Ru diffusion along the Σ5 (310)[001] symmetric tilt grain boundary in fcc Cu by DFT (PBEsol) (remark: the same calculation in r2SCAN missed its lab check) → E_seg relative to the most stable bulk Cu site (negative = bound) -0.24 eV